1. ordered GeTe0.8Se0.2(11-1) in C2/m, a half-occupied layer of Ge termination above Te, from the bulk band edges: HSE06 hybrid DFT EA 3.96 eV